Calculated properties

With r2SCAN meta-GGA, we obtain for triclinic Mn4Fe3Ga2 [P-1, no. 2] an energy of formation of -0.06 eV per atom.

With r2SCAN meta-GGA, we obtain for hexagonal Gd2In [P6_3/mmc, no. 194] an energy of formation of -0.48 eV per atom.

Calculations on orthorhombic Cu9Ta16O48 [Fmmm, no. 69] with r2SCAN meta-GGA yield an energy of formation of -2.54 eV per atom.

With r2SCAN meta-GGA, we obtain for rhombohedral Ti7Sn4 [R-3m, no. 166] an energy of formation of -0.36 eV per atom.

With r2SCAN+rVV10, we obtain for orthorhombic Pr2Au5Zn5 [Cmmm, no. 65] an energy of formation of -0.53 eV per atom.

Calculations on O1-NiO2 with r2SCAN+U yield an energy of formation of -0.69 eV per atom.

With r2SCAN meta-GGA, we obtain for triclinic FeAl15Sn8O32 [P1, no. 1] an energy of formation of -2.60 eV per atom.

Calculations on orthorhombic ordered Zr0.5Ti0.5 [Pmma, no. 51] with r2SCAN meta-GGA yield an energy of formation of 0.05 eV per atom.

With r2SCAN meta-GGA, we obtain for rhombohedral Ba2Ag2Te3 [R-3m, no. 166] an energy of formation of -1.25 eV per atom.

Calculations on triclinic La4MgTi3O12 [P-1, no. 2] with r2SCAN meta-GGA yield an energy of formation of -3.54 eV per atom.

Calculations on SnGe3 [P-4m2] with r2SCAN meta-GGA yield an energy of formation of 0.05 eV per atom.

Calculations on orthorhombic YNiGe2 [Cmcm, no. 63] with r2SCAN meta-GGA yield an energy of formation of -0.75 eV per atom.

Calculations on trigonal LaFeTeO6 [P312, no. 149] with r2SCAN+U yield an energy of formation of -2.20 eV per atom.

Calculations on triclinic Ca3Mg5Si8O24 [P1, no. 1] with r2SCAN meta-GGA yield an energy of formation of -3.15 eV per atom.

With r2SCAN meta-GGA, we obtain for K2NiF4-type Ba2RuO4 [I4/mmm] an energy of formation of -2.30 eV per atom.

Calculations on cubic Zr3NbO [Pm-3m, no. 221] with r2SCAN meta-GGA yield an energy of formation of -1.12 eV per atom.

With r2SCAN0, we obtain for cubic Ba8Zr7WO24 [Pm-3m, no. 221] an energy of formation of -3.51 eV per atom.

With r2SCAN meta-GGA, we obtain for orthorhombic Cu3NbTe2Se2 [Cmm2, no. 35] an energy of formation of -0.48 eV per atom.

With r2SCAN meta-GGA, we obtain for tetragonal Pd4Pt5Al4 [I4/m, no. 87] an energy of formation of -0.79 eV per atom.

Calculations on La2Pt2O7 [Fd-3m] with r2SCAN meta-GGA yield an energy of formation of -2.12 eV per atom.

With r2SCAN meta-GGA, we obtain for Nb5Si3B [P63/mcm] an energy of formation of -0.75 eV per atom.

Calculations on Ta5Mo4Fe [R-3m] with r2SCAN meta-GGA yield an energy of formation of -0.14 eV per atom.

With r2SCAN meta-GGA, we obtain for monoclinic Ag8Zn3Sc4TiF28 [Pm, no. 6] an energy of formation of -2.75 eV per atom.

Calculations on cubic Y3GaO6 [Ia-3, no. 206] with r2SCAN meta-GGA yield an energy of formation of -3.31 eV per atom.